Simulation summary

G0W0@HSE06 with spin-orbit coupling predicts that In2SnTe (space group R3m) (start: HSE06) has a margin of the class by G0W0 of 0.29 eV.
r2SCAN meta-GGA gives the (20-21) facet of HoPtAu (space group P-62m, No. 189) a surface energy of 1.25 J/m2.
r2SCAN+rVV10 predicts that ScZr3N5 (space group C2/m) has a volume of 12.0 Å³/atom.
r2SCAN meta-GGA predicts that SnSbTe (space group P-3m1, No. 164) has a volume of 33.8 Å³/atom.
r2SCAN meta-GGA gives Sr₃LaScN₄ (space group P2₁/c, No. 14) a density of 4.82 g/cm³, an energy above competing phases of 24 meV/atom and a cohesive energy of 4.79 eV/atom.
r2SCAN meta-GGA predicts that GeIr₂O₅ (space group P-1, No. 2) has a net moment of 0.00 μB/atom.
r2SCAN+rVV10 predicts that Sn₂Sb₂Te₅ (space group P-3m1, No. 164) has a volume of 32.3 Å³/atom.
r2SCAN+U gives LuCuO₃ (space group Pna2₁, No. 33) a bulk modulus of 162 GPa.